Computed values

## ZrW4Mo5 (P4/mmm)
PET-MAD-S 1.6 (machine-learned potential) results
B$_{0}$: 194 GPa

## TiMnAl2 (P4/mmm), (110) surface, 5.9 Å film
DFT (PBEsol) results
DOS within ~0.2 eV of E$_{F}$: 0.927 states/eV per atom
spin polarisation near the Fermi level: -11.26 %
highest spin moment of any atom: 2.769 μ_B

## CrNi7 (P-6m2), Ag substituting for Ni (site 1 of 3), 1 in 21
SCAN+rVV10 results
DOS within ~0.4 eV of E$_{F}$: 1.151 states/eV per atom
spin polarisation near the Fermi level: -25.05 %
highest spin moment of any atom: 2.746 μ_B

## TiHfFeLiO$_{6}$ (R3)
DFT (r2SCAN) results
net magnetic moment μ: 0.5 μB per atom